Calculated properties

Formula & System & Functional & Remark & dav(Cd–O_carboxyl) [Å] & Average Cd–Ow bond distance [Å] & Total number of HBs donated to the outer solvating waters & Total number of HBs accepted from the outer solvating waters \\
\hline
[Cd(C3H2O4)2(H2O)3]²⁻ dissolved in water & octahedral, singlet, ligand bound by 3 carboxyl O; ligand, in any protonation state: malonate & B3LYP-D4/C-PCM with 12 explicit outer waters & a structure keeps a stray imaginary mode & 2.288 & 2.369 & 4 & 10 \\